Computed values

When NaRe3O9 (P4/mmm, No. 123) is calculated with r2SCAN, the magnetic moment per atom is 0.0 μB/atom.

When BeP2 (I41/amd) is calculated with r2SCAN, the magnetic moment per atom is 0.0 μB/atom.

When Na2BaO(O2) (P63mc) is calculated with r2SCAN, the magnetic moment per atom is 0.0 μB/atom.

When Tl2PtCl6 (Fm-3m) is calculated with r2SCAN+rVV10, the magnetic moment per atom is 0.0 μB/atom.

We ran r2SCAN+rVV10 on LiRaP (P4/nmm, No. 129) and found that its magnetic moment per atom is 0.0 μB/atom.

We ran r2SCAN+rVV10 on TaAs2 (C2/m) and found that its magnetic moment per atom is 0.0 μB/atom.

We ran r2SCAN+rVV10 on GeSO4 (Pnma, No. 62) and found that its magnetic moment per atom is 0.0 μB/atom.

When NaAsS2 (Cc) is calculated with r2SCAN, the magnetic moment per atom is 0.0 μB/atom.

When Hg2Nb2O7 (Ima2, No. 46) is calculated with r2SCAN, the magnetic moment per atom is 0.0 μB/atom.

When Sc3Ga5O12 (Pm, No. 6) is calculated with r2SCAN, the magnetic moment per atom is 0.0 μB/atom.

We ran rev-vdW-DF2 on Cs2I3(HF2) (C2/m, No. 12) and found that its magnetic moment per atom is 0.0 μB/atom.

When K3TlF4 (Pm-3m, No. 221) is calculated with LDA, the magnetic moment per atom is 0.0 μB/atom.

We ran r2SCAN on BeSbAs (Pna21, No. 33) and found that its magnetic moment per atom is 0.0 μB/atom.

When RbSeO2F (Cm, No. 8) is calculated with r2SCAN, the magnetic moment per atom is 0.0 μB/atom.

When CuZnTeI (R3m, No. 160) is calculated with HSE06, the magnetic moment per atom is 0.0 μB/atom.

We ran r2SCAN+rVV10 on LiCaBi (Pnma, No. 62) and found that its magnetic moment per atom is 0.0 μB/atom.

We ran r2SCAN+rVV10 on BaH2S2 (Cmc21, No. 36) and found that its magnetic moment per atom is 0.0 μB/atom.

We ran r2SCAN on Ca2RhH6 (P4/mmm, No. 123) and found that its magnetic moment per atom is 0.0 μB/atom.

When Rb4Sb2O5 (P21/m, No. 11) is calculated with r2SCAN+rVV10, the magnetic moment per atom is 0.0 μB/atom.

When SrAlSiH (P-3m1, No. 164) is calculated with HSE06+D3, the magnetic moment per atom is 0.0 μB/atom.

When barium perrhenate (I-4m2, No. 119) is calculated with r2SCAN, the magnetic moment per atom is 0.0 μB/atom.

We ran r2SCAN+rVV10 on Sc2PCl2 (P-3m1) and found that its magnetic moment per atom is 0.0 μB/atom.

When TiNbRe2 (Fm-3m) is calculated with r2SCAN, the magnetic moment per atom is 0.0 μB/atom.

When vanadium pentoxide (C2, No. 5) is calculated with r2SCAN+rVV10, the magnetic moment per atom is 0.0 μB/atom.

We ran r2SCAN on LaScO2S (Amm2, No. 38) and found that its magnetic moment per atom is 0.0 μB/atom.

When LuCuTe2 (Pnma, No. 62) is calculated with r2SCAN+rVV10, the magnetic moment per atom is 0.0 μB/atom.

When MgBe3Ge2O8 (P3, No. 143) is calculated with r2SCAN+rVV10, the magnetic moment per atom is 0.0 μB/atom.

When CaRhH2 (P4/mmm, No. 123) is calculated with r2SCAN, the magnetic moment per atom is 0.0 μB/atom.

We ran r2SCAN on KReO4 (P21/m) and found that its magnetic moment per atom is 0.0 μB/atom.

When scandium(III) selenide (P-31m, No. 162) is calculated with r2SCAN, the magnetic moment per atom is 0.0 μB/atom.

We ran r2SCAN+rVV10 on SrHg3 (P63/mmc, No. 194) and found that its magnetic moment per atom is 0.0 μB/atom.

We ran r2SCAN on β-lithium orthovanadate and found that its magnetic moment per atom is 0.0 μB/atom.